First-principles data

monoclinic ZrO2 in P21/c, Ca on Zr's site next to interstitial H, charge 0, spin 1/2, about C1 symmetry, nucleus: Zr with 7 O at 2.05 to 2.32 Å, 2.14 Å from the atom with the most spin
functional: PBEsol on HSE06 geometries
remark: this charge is never the stable one; the isotropic part is numerically unsure by about 3 MHz; the isotropic part lacks core polarization
isotropic ⁹¹Zr hyperfine coupling a: 7.35 MHz

ordered Hf0.5Zr0.5O2 in Pc, Ti_Hf–Y_Hf complex, polar orthorhombic phase, Hf and Zr in alternate (001) planes, charge 0, spin 1/2, about C1 symmetry, nucleus: Zr with 7 O at 2.03 to 2.29 Å, 2.27 Å from the atom with the most spin
functional: PBEsol on HSE06 geometries
remark: hardly checked against measurements for such a metal; a lower, rearranged state exists; the isotropic part is numerically unsure by about 3 MHz; the isotropic part lacks core polarization
isotropic ⁹¹Zr hyperfine coupling a: 5.36 MHz